Simulation summary

We ran r2SCAN + SOC on positive charge carriers (holes) in magnesite (magnesium carbonate) and found that its thermoelectric power (TEP) at 300 K with doping of 1e+18 per cubic centimetre is 829 uV/K, its thermoelectric power (TEP) at 300 K with doping of 1e+19 per cubic centimetre is 630 uV/K, its thermoelectric power (TEP) at 300 K with doping of 1e+20 per cubic centimetre is 432 uV/K and its thermoelectric power (TEP) at 300 K with doping of 1e+21 per cubic centimetre is 235 uV/K.